LDA run on SrTiO3 (perovskite, 4 f.u.) with La-for-Sr substitution (×2) and Sr vacancy (×1), lowest arrangement found, stress-free, space group Amm2, pseudocubic axes a ≤ b ≤ c, single domain at 0 K and fixed strain (remark: the same calculation in r2SCAN+rVV10 missed its lab check; a very soft mode makes the permittivity uncertain along one axis; the cell is polar, so this may be a frozen ferroelectric's response; omits the quantum motion that keeps real SrTiO3 non-polar) finished: average static dielectric constant = 139, static k-value in the a direction = 216, static ε_r along b = 101, static relative permittivity along the c axis = 101
HSE06 run on polar orthorhombic (Pca21) ZrO2 with Sr on 3.12% of the cation sites and compensating vacancies on 1.56% of the O sites, cell and ions relaxed to zero stress, single Zr31SrO63 SQS cell finished: direction-averaged clamped-strain static permittivity = 25.1, clamped static relative permittivity along a (long axis) = 21.4, ε_b at fixed strain (static) = 26.3, low-frequency dielectric constant along [001], the polar axis, at constant strain = 27.5
LDA run on tetragonal (P42/nmc) HfO2 with Ce on 6.25% of the cation sites, clamped to the polar phase's (111) plane at 0% biaxial strain, in its own lowest orientation, one quasi-random Hf30Ce2O64 cell (remark: the same calculation in r2SCAN+rVV10 missed its lab check; functionals disagree widely) finished: direction-averaged clamped-strain static permittivity = 53.3, static relative permittivity perpendicular to the film plane, strain held fixed, 4-fold axis inclined about 55° to the normal = 55.2, lowest eigenvalue of the clamped static dielectric tensor = 19.7, middle principal static relative permittivity at fixed strain = 62.9, largest principal static relative permittivity ε^S = 77.2
LDA run on monoclinic P21/c phase of HfO2 with 25% of its cations replaced by Zr plane by plane in adjacent cation planes normal to a of the polar phase, Hf24Zr8O64 supercell, cell shape and volume relaxed to zero stress finished: direction-averaged clamped-strain static permittivity = 18.0, lowest eigenvalue of the clamped static dielectric tensor = 14.6, middle principal static relative permittivity at fixed strain = 18.6, largest principal static relative permittivity ε^S = 20.7
PBEsol run on P42/nmc-phase Hf0.5Zr0.5O2 whose cation sites are 3.12% Ba and whose O sites are 1.56% vacant, the vacancies compensating the dopant, in-plane cell vectors of the polar phase's (001) plane scaled by +1% biaxial strain, own orientation of lowest energy, one special quasi-random Zr16Hf15BaO63 cell (remark: the same calculation in r2SCAN+rVV10 missed its lab check; the tetragonal cell is distorted, and is tetragonal only on average) finished: direction-averaged clamped-strain static permittivity = 43.9, static permittivity normal to the film at fixed strain, with its fourfold axis in the film's plane = 56.8, lowest eigenvalue of the clamped static dielectric tensor = 25.0, middle principal static relative permittivity at fixed strain = 38.0, largest principal static relative permittivity ε^S = 68.7
r2SCAN+rVV10 run on tetragonal polymorph of HfO2 (P42/nmc) with germanium replacing 18.8% of the host cations, cell and ions relaxed to zero stress, single Hf26Ge6O64 SQS cell (remark: this method missed its lab check; the tetragonal cell is distorted, and is tetragonal only on average) finished: direction-averaged clamped-strain static permittivity = 26.6, lowest eigenvalue of the clamped static dielectric tensor = 16.3, middle principal static relative permittivity at fixed strain = 26.7, largest principal static relative permittivity ε^S = 36.7
PBEsol run on monoclinic (P21/c) HfO2 with La on 3.12% of the cation sites, Sc on 3.12% of the cation sites and compensating vacancies on 1.56% of the O sites, stress-free, one quasi-random Hf30LaScO63 cell finished: direction-averaged clamped-strain static permittivity = 18.7, lowest eigenvalue of the clamped static dielectric tensor = 15.7, middle principal static relative permittivity at fixed strain = 19.5, largest principal static relative permittivity ε^S = 20.8
r2SCAN+rVV10 run on P42/nmc-phase ZrO2 whose cation sites are 6.25% Er and whose O sites are 1.56% vacant, the vacancies compensating the dopant, in-plane cell vectors of the polar phase's (111) plane scaled by 0% biaxial strain, own orientation of lowest energy, one special quasi-random Zr30Er2O63 cell (remark: this method missed its lab check) finished: direction-averaged clamped-strain static permittivity = 40.7, static relative permittivity perpendicular to the film plane, strain held fixed, 4-fold axis inclined about 55° to the normal = 39.6, lowest eigenvalue of the clamped static dielectric tensor = 20.4, middle principal static relative permittivity at fixed strain = 50.3, largest principal static relative permittivity ε^S = 51.4
r2SCAN+rVV10 with PBEsol's Born charges and ε∞ run on perovskite SrTiO3 with 2 Y for Ti and 1 O vacancy in 8 formula units, lowest arrangement found, stress-free, space group P1, pseudocubic axes a ≤ b ≤ c, single domain at 0 K and fixed strain (remark: this method missed its lab check; the cell is polar, so this may be a frozen ferroelectric's response; omits the quantum motion that keeps real SrTiO3 non-polar) finished: average static dielectric constant = 30.1, static k-value in the a direction = 30.1, static ε_r along b = 33.9, static relative permittivity along the c axis = 26.3
LDA run on rutile TiO2 with 1 Zr for Ti in 8 formula units, (001) film at 0% biaxial strain, space group C2/m, the ideal rutile cell's axes a ≤ b, single domain at 0 K and fixed strain (remark: the same calculation in r2SCAN+rVV10 missed its lab check; undoped rutile TiO2 comes out much too soft) finished: average static dielectric constant = 176, static ε_r perpendicular to the film surface = 221, static k-value in the a direction = 154, static ε_r along b = 154, static relative permittivity along the c axis = 221
r2SCAN+rVV10 run on scandium and fluorine co-doped monoclinic ZrO2 (P21/c) with cation-site and anion-site dopant fractions of 3.12% and 1.56% respectively, cell and ions relaxed to zero stress, single Zr31ScO63F SQS cell finished: direction-averaged clamped-strain static permittivity = 19.5, lowest eigenvalue of the clamped static dielectric tensor = 16.0, middle principal static relative permittivity at fixed strain = 20.5, largest principal static relative permittivity ε^S = 22.0
LDA run on monoclinic (P21/c) Hf0.5Zr0.5O2 with Mg on 6.25% of the cation sites and compensating vacancies on 3.12% of the O sites, clamped to the polar phase's (001) plane at 0% biaxial strain, in its own lowest orientation, one quasi-random Hf15Zr15Mg2O62 cell (remark: not checked against measurements) finished: direction-averaged clamped-strain static permittivity = 17.5, static ε^S_33 in the film frame, long axis along the normal and twofold axis in the plane = 15.1, tr(ε_∞)/3 = 4.99, lowest eigenvalue of the clamped static dielectric tensor = 15.1, middle principal static relative permittivity at fixed strain = 18.7, largest principal static relative permittivity ε^S = 18.9
r2SCAN+rVV10 run on calcium-doped Hf0.5Zr0.5O2, monoclinic P21/c polymorph, 6.25% cation-site substitution, 3.12% of O sites vacant as compensation, in-plane cell vectors of the polar phase's (111) plane scaled by 0% biaxial strain, own orientation of lowest energy, one special quasi-random Hf15Zr15Ca2O62 cell (remark: not checked against measurements; the monoclinic phase is strongly distorted) finished: direction-averaged clamped-strain static permittivity = 23.3, ε_zz(0) at fixed strain, z along the film normal, long axis ≈55° and twofold axis ≈55° from z, z within its acute angle = 21.0, tr(ε_∞)/3 = 4.60, lowest eigenvalue of the clamped static dielectric tensor = 16.6, middle principal static relative permittivity at fixed strain = 22.4, largest principal static relative permittivity ε^S = 30.7
PBEsol run on P42/nmc-phase ZrO2 whose cation sites are 6.25% Yb and whose O sites are 1.56% vacant, the vacancies compensating the dopant, cell and ions relaxed to zero stress, single Zr30Yb2O63 SQS cell (remark: the same calculation in r2SCAN+rVV10 missed its lab check) finished: direction-averaged clamped-strain static permittivity = 43.3, lowest eigenvalue of the clamped static dielectric tensor = 22.2, middle principal static relative permittivity at fixed strain = 53.2, largest principal static relative permittivity ε^S = 54.7
r²SCAN run on Pca2₁ HfO2 with 6.25% Ti on the cation sites, cell and ions relaxed to zero stress, single Hf30Ti2O64 SQS cell finished: direction-averaged clamped-strain static permittivity = 24.1, clamped static relative permittivity along a (long axis) = 20.9, ε_b at fixed strain (static) = 26.4, low-frequency dielectric constant along [001], the polar axis, at constant strain = 24.9
PBEsol run on Be-alloyed rock-salt MgO containing 4 Be in place of Mg per 16 formula units, one quasi-random cell, (111) film at +1% biaxial strain, space group P1, pseudocubic axes a ≤ b ≤ c, single domain at 0 K and fixed strain (remark: the same calculation in r2SCAN+rVV10 missed its lab check; for one orientation of the dopants; r2SCAN+rVV10 misses the rise in permittivity seen in real (Be,Mg)O films) finished: average static dielectric constant = 10.5, static ε_r perpendicular to the film surface = 9.84, static k-value in the a direction = 10.1, static ε_r along b = 10.5, static relative permittivity along the c axis = 10.8